Computed values

According to r²SCAN+U, triclinic Cu3Ta7O19(100) in P-1, no. 2 has a specific surface energy of 1.16 J/m^2.
According to r²SCAN+rVV10, monoclinic GaAlSe3 in Cm, no. 8 has a volume of 24.7 Å³ per atom.
According to r²SCAN's bands fitted to HSE06's (with spin-orbit coupling), monoclinic Si2Te3 in C2/m, no. 12 (temperature: 900, bands: hse06, carriers: electrons, doping: 19) has an energy gap E_g of the band structure used, at the HSE06+SOC level of 2.28 eV.
According to r2SCAN, tetragonal CoAl4Si in I4/mcm, no. 140 has a volume of 14.7 Å³ per atom.
According to HSE06, on the structure from r²SCAN, AlGeF5 in P212121 has a high-frequency dielectric constant (HSE06) of 2.32.
According to r2SCAN, tetragonal ordered CdSe0.5S0.5 in P-4m2, no. 115 has a density of 5.15 g/cm³, an energy above the lowest-energy combination of other phases of 7 meV atom⁻¹ and a cohesive energy per atom of 2.69 eV atom⁻¹.
At the r2SCAN level, trigonal KInW2O8 in P-3m1, no. 164 shows a G of 18 GPa and an E-modulus of 47 GPa.
At the r2SCAN level, hexagonal Sc4ZrP5 in P63/mmc, no. 194 shows a density of 3.76 g/cm³, an energy above the lowest-energy combination of other phases of 22 meV atom⁻¹, a cohesive energy per atom of 5.53 eV atom⁻¹ and a total density of states (TDOS) at E_F of 0.21 per eV per atom.
At the strained cells' levels (r²SCAN, without spin-orbit coupling) level, orthorhombic Ca3Sb2 in Pnma, no. 62 (temperature: 900, bands: hse06, carriers: holes, doping: 19) shows a deformation potential E_def of the valence band of 2.5 eV.
At the r2SCAN level, tetragonal Zn2BiSb3 in P41, no. 76 shows a density of 6.07 g/cm³, an energy above the lowest-energy combination of other phases of 30 meV atom⁻¹ and a cohesive energy per atom of 2.19 eV atom⁻¹.
According to Boltzmann equation in r²SCAN, tetragonal CuHg2GaTe4 in I-42m, no. 121 (temperature: 300) has a mean phonon Γ/ω at 300 K (r2SCAN BTE) of 4.00 % and a ratio of coherence conductivity κ_c to total lattice thermal conductivity κ_L at 300 K (BTE with the r2SCAN functional) of 5.00 %.
According to r²SCAN+rVV10, tetragonal Ba4PtSb2(101) in I-42d, no. 122 (remark: may be polar) has a specific surface energy of 0.66 J/m^2.